| formula | system | theory | remark | ground-state QTAIM charge of Cl [e] | Bader charge of Cl with the core hole (hole charge included) [e] | Bader electron gain ΔN of the adsorbate in response to core ionization (overestimates the transferred charge) |
|---|---|---|---|---|---|---|
| Si(100)-(2×1), with one Br on each dimer atom | Cl atom (in CH3AlCl; bonded to Al) of reacted AlMe2Cl (split into CH3AlBrCl (with Br from the slab, with no bond to the surface) and CH3 (on Si)), coverage 0.85 per nm² | r2SCAN on r2SCAN+rVV10 geometries | other products may be lower | -0.81 | 0.01 | 0.17 |